DFT results

1. strontium tellurite (space group P2<sub>1</sub>/m, #11): r2SCAN hole mass (harmonic mean over directions) 0.496 m_e
2. iridium(IV) selenide (space group C2/m, #12): r2SCAN density 9.908 g/cm³, mean distance to the nearest neighbour 2.467 Å, lattice constant a 18.64 Å, lattice constant b 3.758 Å, lattice constant c 5.027 Å, β of the conventional cell 90.02 °
3. osmium(IV) sulfide (space group Pnnm, #58), (1 0 0)-oriented surface, 4.5 Å film: LDA work function 5.26 eV
4. Ge<sub>5</sub>S<sub>2</sub>Te<sub>3</sub> (space group Cm, #8), (0 1 0)-oriented surface, 6.0 Å film: HSE06@PBE electron affinity 4.02 eV
5. Ga<sub>2</sub>Al<sub>2</sub>PN<sub>3</sub> (space group Fmm2, #42), (1 1 0)-oriented surface, 9.5 Å film: PBE electron affinity 3.54 eV
6. HfSnO<sub>4</sub> (space group P2<sub>1</sub>/c, #14), (0 0 1)-oriented surface, 10.7 Å film: r2SCAN+rVV10 calculated band gap 3.00 eV
7. CoNiSi<sub>4</sub> (space group C2/m, #12), (1 0 0)-oriented surface, 6.2 Å film: PBEsol surface energy 1.49 J/m²
8. Mg<sub>2</sub>CdHg<sub>3</sub>S<sub>6</sub> (space group Cm, #8): PET-OMAD-S (machine-learned potential) energy of formation -0.67 eV per atom